| Formula | System | Theory | Mean Z* of Sc [e] | Mean Z* of Hf [e] | Mean Z* of Zr [e] | Mean Z* of P [e] | Mean Z* of O [e] |
|---|---|---|---|---|---|---|---|
| Sc-P co-doped m-Hf0.5Zr0.5O2 (P21/c), 6.25 cat% Sc and 6.25 cat% P | relaxed lattice parameters and positions (zero stress), one Hf14Zr14Sc2P2O64 SQS, no configurational averaging | r2SCAN+rVV10 | 3.98 | 5.18 | 5.22 | 4.04 | -2.52 |